DFT results

amorphous CaMgSi2O6, reaction Ca-O + H2 → Ca-H + H-O of one molecule with one Ca-O bond, at one 2.47 Å bond picked as typical, with the attacked Ca bonded to 5 O, and the leaving O to 1 Si, 2 Mg and 1 Ca at angles of 92°, 97° and 117° to the bond, at the transition state / r2SCAN+rVV10 (remark: a learned potential made the glass; other bonds change too) / Bader charge on Ca at the site of attack 1.60 e / partial charge (Bader) on the leaving O -1.49 e / Bader charge on the attacking H atom of the molecule -0.68 e / Bader charge on the transferred H atom 0.64 e